Simulation summary

compound  symmetry  theory  result
RuCuRbCl6  C2  r2SCAN+rVV10  DOS effective mass m_d* of the conduction band 7.9 mₑ; electron effective density of states (Nc) at 300 K 5.6e+20 per cm³; energy offset of the next same-spin conduction band 0.11 eV; energy of the opposite-spin conduction band minimum above the CBM 1.54 eV; effective mass of a hole (m*_h) 7.9 mₑ; density of states effective mass of holes 8.6 mₑ
Ta2CuO6  Immm  DFT (r2SCAN)  DOS effective mass m_d* of the conduction band 2.0 mₑ; electron effective density of states (Nc) at 300 K 7.3e+19 per cm³; energy offset of the next same-spin conduction band 0.09 eV; effective mass of a hole (m*_h) 2.6 mₑ; density of states effective mass of holes 3.7 mₑ; valence band effective density of states N_v at 300 K 1.8e+20 per cm³
Ba3SbP  P21/c  r2SCAN+rVV10  DOS effective mass m_d* of the conduction band 1.8 mₑ; electron effective density of states (Nc) at 300 K 6e+19 per cm³; CB1–CB2 separation 0.00 eV; effective mass of a hole (m*_h) 1.9 mₑ; density of states effective mass of holes 6.0 mₑ; valence band effective density of states N_v at 300 K 3.7e+20 per cm³
TaAlSr2O6  P4/mmm  DFT (r2SCAN)  DOS effective mass m_d* of the conduction band 1.4 mₑ; electron effective density of states (Nc) at 300 K 3.9e+19 per cm³; CB1–CB2 separation 1.54 eV; effective mass of a hole (m*_h) 1.4 mₑ; density of states effective mass of holes 2.9 mₑ; valence band effective density of states N_v at 300 K 1.2e+20 per cm³
tetragonal double perovskite WCdSr2O6  -  DFT (r2SCAN)  DOS effective mass m_d* of the conduction band 5.3 mₑ; electron effective density of states (Nc) at 300 K 3.1e+20 per cm³; CB1–CB2 separation 0.19 eV; effective mass of a hole (m*_h) 3.8 mₑ; density of states effective mass of holes 9.2 mₑ; valence band effective density of states N_v at 300 K 7e+20 per cm³
Cs2CeCo2O6  R-3m  r2SCAN+U  DOS effective mass m_d* of the conduction band 22 mₑ; electron effective density of states (Nc) at 300 K 2.7e+21 per cm³; energy offset of the next same-spin conduction band 0.00 eV; effective mass of a hole (m*_h) 11 mₑ; density of states effective mass of holes 15 mₑ; valence band effective density of states N_v at 300 K 1.4e+21 per cm³
Ca4GeN4  P21/c  DFT (r2SCAN)  DOS effective mass m_d* of the conduction band 0.40 mₑ; electron effective density of states (Nc) at 300 K 6.3e+18 per cm³; CB1–CB2 separation 0.99 eV; effective mass of a hole (m*_h) 4.3 mₑ; density of states effective mass of holes 4.7 mₑ; valence band effective density of states N_v at 300 K 2.6e+20 per cm³
Mn2Rb3GeCl9  P-3m1  r2SCAN+U+rVV10  DOS effective mass m_d* of the conduction band 0.59 mₑ; electron effective density of states (Nc) at 300 K 1.1e+19 per cm³; energy offset of the next same-spin conduction band 0.56 eV; effective mass of a hole (m*_h) 1.3 mₑ; density of states effective mass of holes 2.2 mₑ; valence band effective density of states N_v at 300 K 8.2e+19 per cm³
CaSeF6  R-3  DFT (r2SCAN)  DOS effective mass m_d* of the conduction band 4.9 mₑ; electron effective density of states (Nc) at 300 K 2.7e+20 per cm³; CB1–CB2 separation 0.11 eV; effective mass of a hole (m*_h) 3.7 mₑ; density of states effective mass of holes 4.1 mₑ; valence band effective density of states N_v at 300 K 2.1e+20 per cm³
Cu2BaGeS4  I-42m  DFT (r2SCAN)  DOS effective mass m_d* of the conduction band 0.58 mₑ; electron effective density of states (Nc) at 300 K 1.1e+19 per cm³; CB1–CB2 separation 1.61 eV; effective mass of a hole (m*_h) 0.96 mₑ; density of states effective mass of holes 1.1 mₑ; valence band effective density of states N_v at 300 K 2.9e+19 per cm³
TiAlCa2Si2O9F  P-1  DFT (r2SCAN)  DOS effective mass m_d* of the conduction band 4.3 mₑ; electron effective density of states (Nc) at 300 K 2.2e+20 per cm³; CB1–CB2 separation 0.04 eV; effective mass of a hole (m*_h) 9.3 mₑ; density of states effective mass of holes 11 mₑ; valence band effective density of states N_v at 300 K 9.2e+20 per cm³
Zn2MgCs2Se4  C2/m  r2SCAN+rVV10  DOS effective mass m_d* of the conduction band 0.23 mₑ; electron effective density of states (Nc) at 300 K 2.8e+18 per cm³; CB1–CB2 separation 0.30 eV; effective mass of a hole (m*_h) 1.1 mₑ; density of states effective mass of holes 2.7 mₑ; valence band effective density of states N_v at 300 K 1.1e+20 per cm³
Rb3I2Cl  P-3m1  r2SCAN+rVV10  DOS effective mass m_d* of the conduction band 0.37 mₑ; electron effective density of states (Nc) at 300 K 5.7e+18 per cm³; CB1–CB2 separation 1.30 eV; effective mass of a hole (m*_h) 3.2 mₑ; density of states effective mass of holes 4.9 mₑ; valence band effective density of states N_v at 300 K 2.8e+20 per cm³
Cs2CrCl5·4H2O  C2/c  r2SCAN+U  DOS effective mass m_d* of the conduction band 6.1 mₑ; electron effective density of states (Nc) at 300 K 3.8e+20 per cm³; energy offset of the next same-spin conduction band 0.00 eV; energy of the opposite-spin conduction band minimum above the CBM 0.94 eV; effective mass of a hole (m*_h) 16 mₑ; density of states effective mass of holes 9.6 mₑ
HgCs2I2F2  I4/mmm  r2SCAN+rVV10  DOS effective mass m_d* of the conduction band 0.52 mₑ; electron effective density of states (Nc) at 300 K 9.5e+18 per cm³; CB1–CB2 separation 3.31 eV; effective mass of a hole (m*_h) 2.6 mₑ; density of states effective mass of holes 4.0 mₑ; valence band effective density of states N_v at 300 K 2e+20 per cm³
V4Ga2O9  C2/c  r2SCAN+U  DOS effective mass m_d* of the conduction band 6.6 mₑ; electron effective density of states (Nc) at 300 K 4.2e+20 per cm³; energy offset of the next same-spin conduction band 0.00 eV; effective mass of a hole (m*_h) 13 mₑ; density of states effective mass of holes 13 mₑ; valence band effective density of states N_v at 300 K 1.2e+21 per cm³
ordered BaBr1.5Cl0.5  P-4m2  r2SCAN+rVV10  DOS effective mass m_d* of the conduction band 1.7 mₑ; electron effective density of states (Nc) at 300 K 5.7e+19 per cm³; CB1–CB2 separation 0.00 eV; effective mass of a hole (m*_h) 1.3 mₑ; density of states effective mass of holes 4.7 mₑ; valence band effective density of states N_v at 300 K 2.6e+20 per cm³
CrIn2ZnF6  I4/mmm  r2SCAN+U  DOS effective mass m_d* of the conduction band 0.53 mₑ; electron effective density of states (Nc) at 300 K 9.6e+18 per cm³; energy offset of the next same-spin conduction band 0.77 eV; energy of the opposite-spin conduction band minimum above the CBM 0.09 eV; effective mass of a hole (m*_h) 3.1 mₑ; density of states effective mass of holes 2.3 mₑ
K2GeAs2  Ibam  r2SCAN+rVV10  DOS effective mass m_d* of the conduction band 2.0 mₑ; electron effective density of states (Nc) at 300 K 7.2e+19 per cm³; CB1–CB2 separation 0.21 eV; effective mass of a hole (m*_h) 1.2 mₑ; density of states effective mass of holes 1.7 mₑ; valence band effective density of states N_v at 300 K 5.7e+19 per cm³
Tl2HgPuCl6  R3  r2SCAN+rVV10  DOS effective mass m_d* of the conduction band 16 mₑ; electron effective density of states (Nc) at 300 K 1.6e+21 per cm³; energy offset of the next same-spin conduction band 0.31 eV; energy of the opposite-spin conduction band minimum above the CBM 1.04 eV; effective mass of a hole (m*_h) 3.0 mₑ; density of states effective mass of holes 2.3 mₑ
BeLiAsO4  I-4  DFT (r2SCAN)  DOS effective mass m_d* of the conduction band 0.59 mₑ; electron effective density of states (Nc) at 300 K 1.1e+19 per cm³; CB1–CB2 separation 2.53 eV; effective mass of a hole (m*_h) 4.0 mₑ; density of states effective mass of holes 13 mₑ; valence band effective density of states N_v at 300 K 1.1e+21 per cm³
SrCsH2F  P4/mmm  DFT (r2SCAN)  DOS effective mass m_d* of the conduction band 0.47 mₑ; electron effective density of states (Nc) at 300 K 8e+18 per cm³; CB1–CB2 separation 1.43 eV; effective mass of a hole (m*_h) 1.0 mₑ; density of states effective mass of holes 1.9 mₑ; valence band effective density of states N_v at 300 K 6.5e+19 per cm³
Fr2NaAsO4  P21/m  DFT (r2SCAN)  DOS effective mass m_d* of the conduction band 0.34 mₑ; electron effective density of states (Nc) at 300 K 4.9e+18 per cm³; CB1–CB2 separation 1.73 eV; effective mass of a hole (m*_h) 8.0 mₑ; density of states effective mass of holes 16 mₑ; valence band effective density of states N_v at 300 K 1.6e+21 per cm³
Sb4S5Cl2  Pnma  r2SCAN+rVV10  DOS effective mass m_d* of the conduction band 0.61 mₑ; electron effective density of states (Nc) at 300 K 1.2e+19 per cm³; CB1–CB2 separation 0.04 eV; effective mass of a hole (m*_h) 1.2 mₑ; density of states effective mass of holes 2.0 mₑ; valence band effective density of states N_v at 300 K 7.2e+19 per cm³
RbPbSbBr6  P312  r2SCAN+rVV10  DOS effective mass m_d* of the conduction band 0.71 mₑ; electron effective density of states (Nc) at 300 K 1.5e+19 per cm³; CB1–CB2 separation 0.37 eV; effective mass of a hole (m*_h) 4.6 mₑ; density of states effective mass of holes 5.0 mₑ; valence band effective density of states N_v at 300 K 2.8e+20 per cm³
monoclinic double perovskite NbInSr2O6  -  DFT (r2SCAN)  DOS effective mass m_d* of the conduction band 1.6 mₑ; electron effective density of states (Nc) at 300 K 5e+19 per cm³; CB1–CB2 separation 0.00 eV; effective mass of a hole (m*_h) 2.9 mₑ; density of states effective mass of holes 7.2 mₑ; valence band effective density of states N_v at 300 K 4.8e+20 per cm³
V2KRb2F7  I4/mmm  r2SCAN+U  DOS effective mass m_d* of the conduction band 0.57 mₑ; electron effective density of states (Nc) at 300 K 1.1e+19 per cm³; energy offset of the next same-spin conduction band 1.16 eV; density of states effective mass of holes 46 mₑ; valence band effective density of states N_v at 300 K 7.9e+21 per cm³; spacing between the uppermost valence band and the next one of like spin 0.00 eV
SnZnP2O7  P-1  DFT (r2SCAN)  DOS effective mass m_d* of the conduction band 1.1 mₑ; electron effective density of states (Nc) at 300 K 3e+19 per cm³; CB1–CB2 separation 0.56 eV; effective mass of a hole (m*_h) 6.5 mₑ; density of states effective mass of holes 9.5 mₑ; valence band effective density of states N_v at 300 K 7.3e+20 per cm³
Ca3NaSbO6  R-3c  DFT (r2SCAN)  DOS effective mass m_d* of the conduction band 0.44 mₑ; electron effective density of states (Nc) at 300 K 7.3e+18 per cm³; CB1–CB2 separation 1.30 eV; effective mass of a hole (m*_h) 3.4 mₑ; density of states effective mass of holes 5.8 mₑ; valence band effective density of states N_v at 300 K 3.5e+20 per cm³
Cr2Cs3H9  P63/mmc  DFT (r2SCAN)  DOS effective mass m_d* of the conduction band 13 mₑ; electron effective density of states (Nc) at 300 K 1.1e+21 per cm³; energy offset of the next same-spin conduction band 0.00 eV; density of states effective mass of holes 46 mₑ; valence band effective density of states N_v at 300 K 7.7e+21 per cm³; spacing between the uppermost valence band and the next one of like spin 0.00 eV
HfLi2I6  R-3  r2SCAN+rVV10  DOS effective mass m_d* of the conduction band 5.0 mₑ; electron effective density of states (Nc) at 300 K 2.8e+20 per cm³; CB1–CB2 separation 0.08 eV; effective mass of a hole (m*_h) 1.1 mₑ; density of states effective mass of holes 1.8 mₑ; valence band effective density of states N_v at 300 K 5.8e+19 per cm³
AgB2S4O16  P-1  DFT (r2SCAN)  DOS effective mass m_d* of the conduction band 8.4 mₑ; electron effective density of states (Nc) at 300 K 6.1e+20 per cm³; effective mass of a hole (m*_h) 11 mₑ; density of states effective mass of holes 6.4 mₑ; valence band effective density of states N_v at 300 K 4.1e+20 per cm³; spacing between the uppermost valence band and the next one of like spin 0.22 eV